First-principles data

With r2SCAN+rVV10, we obtain for a free-standing (-111) film of 6 cation layers cut from monoclinic (P21/c) HfO2 (with 2 H2O taken up on each face, doped with 2 Al for Hf and 1 O vacancy per 44 Å² cell, dopants in the second cation layer) (remark: this method missed its lab check) a segregation energy from the film's middle (negative if favorable) of -0.397 eV per Al.
Calculations on an unsupported 6-cation-layer (001) slab cleaved from ferroelectric o-ZrO2 (Pca21) (P along c, 1×2 supercell, 2 × (OH⁻ on the P+ face, H⁺ on the P− face), 1 Al_Zr and 1 F_O per 53 Å² cell, dopants in the surface cation layer of the P+ face) with r2SCAN+rVV10 (remark: this method missed its lab check; includes a rearrangement of a face with the dopants in the middle) yield a segregation energy from the film's middle (negative if favorable) of -1.051 eV per Al.